Si(OSiH3)2(SiH3)-H + OH⁻ + N(CH3)4⁺ (aq), Si-H bond cleavage (Si native oxide cluster model), associative mechanism, 3 additional explicit waters, preformed etchant complex at 1 mol/L by LC-ωPBE-D3(BJ)/SMD//B3LYP-D4 (remark: this method missed its lab check) => Gibbs free energy of the reactant complex relative to the separated reactants at 25 °C 24.9 kJ mol⁻¹, activation free energy ΔG‡ from the isolated reactants to TS1 at 25 °C (H transfer with formation of the Si-O bond) 34.2 kJ mol⁻¹, Gibbs free energy of the first intermediate (adduct) relative to the separated reactants at 25 °C -10.1 kJ mol⁻¹, relative free energy of TS2 at 25 °C (Si-H cleavage, separated reactants taken as zero) 17.3 kJ mol⁻¹, free energy of intermediate 2, with the bond cleaved and a new group on the centre, relative to the isolated reactants at 25 °C 7.4 kJ mol⁻¹, Gibbs energy ΔG of the post-reactive complex relative to the reactants at infinite separation (25 °C) -105.8 kJ mol⁻¹
clean Si(100) surface with the p(2×2) buckled-dimer reconstruction, one impact of a neutral 35 eV Ar atom, impact along the surface normal, aimed at 0.1 Å from the centre of the broadest gap between the top-lying atoms, b = 2.00 Å relative to Si 1.4 Å below the top and b = 0.10 Å relative to Si 2.7 Å below the top, slab at 0 K, depths from the host's highest atom, sign negative above it by r2SCAN molecular dynamics (remark: one trajectory, not a mean) => kinetic energy of the projectile at t = 31.1 fs 9.84 eV, kinetic energy of the projectile at t = 38.8 fs 1.28 eV, kinetic energy of the projectile at t = 201.2 fs 0.11 eV, kinetic energy of the projectile at t = 369.2 fs 0.20 eV, kinetic energy of the projectile at t = 528.2 fs 0.68 eV, kinetic energy of the projectile at t = 651.2 fs 0.96 eV
TMS-functionalized α-cristobalite SiO2(101) with 2.4 O-TMS and 2.4 OH per nm², reacted BH3 (turned into CH6B (with CH3 from the slab, on Si)), at a coverage of 0.61/nm² by r2SCAN on r2SCAN+rVV10 geometries (remark: one of several forms of this termination; other products may be lower) => adsorbate-induced vacuum level shift relative to the adsorbate-free surface -0.05 eV
β-Si3N4(0001) with 6.0 NH2 and 6.0 NH per nm², band of the antisymmetric Si-N stretch of NH bonded to two Si (mixed with the bend of CH bonded to two C and Ru; one mode per cell) at the reacting site after the step Ru(chd)(CO)3 → Ru(chd)(CO)2* + CO (chd = 1,3-cyclohexadiene), 1.5 nm² cell by rev-vdW-DF2 (remark: the product may have lower forms) => avg. bond length (stretching bonds) 1.718 angstrom
InMe3 adsorbed on chlorinated α-Al2O3(0001), with 5.1 terminal Cl and 5.1 bridging OH per nm², coverage 0.73 × 10¹⁴ cm⁻², molecular state by r2SCAN+rVV10 (remark: at best metastable, as a reacted form is lower in r2SCAN+rVV10) => Bader charge on the adsorbate (net, positive for electron loss) 0.05 e, adsorption-induced vacuum level shift -0.47 eV
the reaction CH3OH* → CH2OH* + H* on Ru(10-15) precovered with 1.8 acac per nm², 1.69 nm² cell, acac: acetylacetonate by RPBE//rev-vdW-DF2 => barrier height from the adsorbed reactant to the transition state 1.05 eV, E_TS − E(separately adsorbed products) 1.18 eV
Cl at the (114)[1-10] Σ9 STGB of fcc Ir, substitutional (Ir replaced), solute loading 3.19 atoms per nm² by LAK + Landauer transport (remark: the same calculation in r2SCAN missed its lab check on pure metals' clean boundaries; a lower structure may exist; may not be converged) => solute-induced increase in specific grain boundary resistance 0.185 fΩ m², resistance–area product (RA) 0.755 fΩ m², ⟨R⟩, average electron reflection probability 60.4 %, Landauer G/A 0.8001 ×10¹⁵ S/m²
rutile GeO2 (P4_2/mnm, No. 136), Ga_Ge–Al_Ge pair, charge 0, spin 1, about Cs symmetry, nucleus: O with 2 Ge at 1.85 to 1.89 Å and 1 Al at 1.89 Å, 2.68 Å from the atom with the most spin, mean of 2 alike by r2SCAN on HSE06 geometries (remark: in a test radical the isotropic part was over 25% off the all-electron value) => ¹⁷O isotropic hyperfine coupling constant -2.83 MHz, anisotropic ¹⁷O hyperfine coupling constant b (A∥ = a + 2b) -3.69 MHz